| Compound | Space group | Theory | Mean Cu Bader volume [Å3] | Mean Nb Bader volume [Å3] | Mean Te Bader volume [Å3] | Mean Se Bader volume [Å3] |
|---|---|---|---|---|---|---|
| Cu3NbSe2Te2 | Cmm2 | r2SCAN+rVV10 | 15.4 | 14.9 | 35.4 | 29.7 |